Calculated properties

Q: What does PET-MAD-S 1.6 (machine-learned potential) give for Cu7Cd (space group Fm-3m) (P = 10 GPa)?
A: The mean atomic volume is 12 Å³/atom.

Q: What does r2SCAN give for Y3CoZn2 (space group P4/mmm) (P = 1 GPa)?
A: The mean atomic volume is 21 Å³/atom.